Simulation summary

PbSe2 (Pa-3), (110) surface, 5.1 Å film / TM / calculated E$_{g}$ 1.26 eV
Cs$_{2}$NiP$_{2}$S$_{6}$ (P2$_{1}$/c, #14), neutral phosphorus vacancy (VP), 44-atom cell / DFT-r2SCAN (remark: doubtful: two programs disagree under PBEsol) / total spin magnetic moment of the cell 5 μB
Hf$_{5}$Fe$_{2}$Au (I4/mcm, #140), neutral iron vacancy (VFe), 32-atom cell, from the pure elements / r2SCAN+rVV10 (remark: doubtful: it includes the strain energy of another functional's geometry) / defect formation energy 1.33 eV
Nb2V2S5Te3 (Pm) / rev-vdW-DF2 / enthalpy of formation -0.83 eV per atom
La$_{3}$P$_{2}$ (11-20) surface (R-3m, #166), 6.2 Å film / DFT-r2SCAN / D(E) averaged from about 0.2 eV below to about 0.2 eV above E$_{F}$ 0.965 states/eV per atom
Co2DyGe2 (I4/mmm, #139), (100) surface plane, 3.9 Å thick film / DFT-PBEsol / nearest-neighbor distance averaged over all atoms 2.392 Å / extent of the slab's atomic coordinates along the surface normal 2.749 Å / min. internuclear distance 2.328 Å
Mg2IrZn2 (C2/c) / DFT-r2SCAN / a-axis length 9.695 Å / b lattice parameter 4.847 Å / unit-cell parameter c 7.049 Å / D$_{calc}$ 7.952 g/cm3 / nearest-neighbor distance averaged over all atoms 2.648 Å / angle β between the conventional lattice vectors a and c 110.4 °
rock salt HgS / DFT-r2SCAN / R(589 nm) 35.36 % / refractive index n (λ = 589 nm) 3.849 / refractive index n (λ = 193 nm) 1.143 / extinction coefficient k at 193 nm 1.349 [measured: HgS (cinnabar): refractive index = 2.905 (at 589 nm, birefringent crystal)]
ordered Sn$_{0.25}$Ge$_{0.75}$Se$_{0.75}$Te$_{0.25}$ (Cm, #8) / DFT-PBEsol / a-axis length 7.012 Å / b lattice parameter 4.045 Å / unit-cell parameter c 13.77 Å / D$_{calc}$ 6.053 g/cm3 / nearest-neighbor distance averaged over all atoms 2.757 Å / mean bond length at the Sn site for 3-fold coordination 2.832 Å
Rh$_{4}$PdAl$_{5}$ (P4/mmm, #123), neutral palladium-on-rhodium antisite defect (PdRh) (site 2 of 2), 40-atom cell, from the pure elements / PET-OMat-S (machine-learned potential) / defect formation energy 0.60 eV
TlCuF$_{3}$ (I4/mcm, #140) / SevenNet-l3i5 (machine-learned potential) / lowest zone-center optical phonon frequency (negative if imaginary) 43.34 1/cm
Al$_{3}$N$_{2}$As (P6$_{3}$mc, #186), magnesium at the aluminum position (MgAl) (next to 4 N), 1 in 24 / HSE03 / D(E) averaged from about 0.4 eV below to about 0.4 eV above E$_{F}$ 0.066 states/eV per atom